PBE+D3(BJ) run on K₄I₃Cl (Pm-3m) (remark: doubtful: the cell and its end members may not have kept one structure) finished: excess enthalpy over a mechanical mixture of Fm-3m KI and Fm-3m KCl = 35.28 meV/atom